DFT results

[r2SCAN+rVV10] LiSnBr3 (R3c): largest squared coupling factor of the longitudinal thickness mode = 33.9 %, maximum longitudinal piezoelectric stress coefficient = 1.25 C m⁻², highest e31,f of a substrate-clamped film = 1.14 C m⁻², highest thin-film figure of merit for energy harvesting (e31,f²/ε) = 5.5 GPa, hydrostatic piezoelectric coefficient d_h = 58.3 pC/N, lowest principal piezoelectric d coefficient (E ∥ polar axis) = 14.9 pC/N
[DFT (r2SCAN)] CsIn(OH)4 (C2): largest squared coupling factor of the longitudinal thickness mode = 4.6 %, maximum longitudinal piezoelectric stress coefficient = 0.38 C m⁻²
[DFT (r2SCAN)] ZnInGaO4 (R3m): largest squared coupling factor of the longitudinal thickness mode = 1.4 %, d_33,max = 4.3 pC/N, maximum longitudinal piezoelectric stress coefficient = 0.66 C m⁻², g_33,max = 37.0 mV m/N, hydrostatic piezoelectric coefficient d_h = 0.3 pC/N, largest shear piezoelectric strain constant = 6.3 pC/N
[r2SCAN+rVV10] Ba(BH4)Br (R3m): largest squared coupling factor of the longitudinal thickness mode = 15.2 %, maximum longitudinal piezoelectric stress coefficient = 0.51 C m⁻²
[DFT (r2SCAN)] Bi2(IO3)3(IO4) (P212121): largest squared coupling factor of the longitudinal thickness mode = 0.1 %, d_33,max = 2.8 pC/N, maximum longitudinal piezoelectric stress coefficient = 0.09 C m⁻², highest e31,f of a substrate-clamped film = 0.24 C m⁻², g_33,max = 13.7 mV m/N, highest thin-film figure of merit for energy harvesting (e31,f²/ε) = 0.3 GPa
[DFT (r2SCAN)] NaTaO3 (R3c): largest squared coupling factor of the longitudinal thickness mode = 10.7 %, d_33,max = 25.0 pC/N, maximum longitudinal piezoelectric stress coefficient = 4.96 C m⁻², highest e31,f of a substrate-clamped film = 3.53 C m⁻², g_33,max = 26.9 mV m/N, highest thin-film figure of merit for energy harvesting (e31,f²/ε) = 14.8 GPa
[r2SCAN+rVV10] LiEr3SiS7 (P63): largest squared coupling factor of the longitudinal thickness mode = 28.2 %, d_33,max = 77.7 pC/N, maximum longitudinal piezoelectric stress coefficient = 2.07 C m⁻², highest e31,f of a substrate-clamped film = 2.24 C m⁻², g_33,max = 235.7 mV m/N, highest thin-film figure of merit for energy harvesting (e31,f²/ε) = 22.7 GPa
[r2SCAN+rVV10] PbGa2SiS6 (P1): largest squared coupling factor of the longitudinal thickness mode = 14.8 %, maximum longitudinal piezoelectric stress coefficient = 0.97 C m⁻²
[DFT (r2SCAN)] Li3VO4 (P63mc): largest squared coupling factor of the longitudinal thickness mode = 6.8 %, d_33,max = 10.1 pC/N, maximum longitudinal piezoelectric stress coefficient = 0.70 C m⁻², highest e31,f of a substrate-clamped film = 0.62 C m⁻², g_33,max = 137.1 mV m/N, highest thin-film figure of merit for energy harvesting (e31,f²/ε) = 5.6 GPa
[DFT (r2SCAN)] Ba3Ga3Ge2TaO14 (P321): largest squared coupling factor of the longitudinal thickness mode = 1.2 %, d_33,max = 5.5 pC/N, maximum longitudinal piezoelectric stress coefficient = 0.43 C m⁻², highest e31,f of a substrate-clamped film = 0.62 C m⁻², g_33,max = 51.1 mV m/N, highest thin-film figure of merit for energy harvesting (e31,f²/ε) = 3.7 GPa
[r2SCAN+rVV10] Na2ZnSnS4 (I-4): largest squared coupling factor of the longitudinal thickness mode = 7.2 %, maximum longitudinal piezoelectric stress coefficient = 0.55 C m⁻², highest e31,f of a substrate-clamped film = 1.38 C m⁻², highest thin-film figure of merit for energy harvesting (e31,f²/ε) = 20.3 GPa, hydrostatic piezoelectric coefficient d_h = 0.0 pC/N, maximum thickness-shear electromechanical coupling coefficient k² = 40.9 %
[r2SCAN+rVV10] NaAlSe2 (Fdd2): largest squared coupling factor of the longitudinal thickness mode = 15.1 %, maximum longitudinal piezoelectric stress coefficient = 0.76 C m⁻², highest e31,f of a substrate-clamped film = 1.40 C m⁻², highest thin-film figure of merit for energy harvesting (e31,f²/ε) = 20.0 GPa, maximum thickness-shear electromechanical coupling coefficient k² = 32.3 %
[DFT (r2SCAN)] CsNbB2O6 (Cm): largest squared coupling factor of the longitudinal thickness mode = 30.0 %, d_33,max = 32.5 pC/N, maximum longitudinal piezoelectric stress coefficient = 1.69 C m⁻², highest e31,f of a substrate-clamped film = 1.20 C m⁻², g_33,max = 256.5 mV m/N, highest thin-film figure of merit for energy harvesting (e31,f²/ε) = 12.9 GPa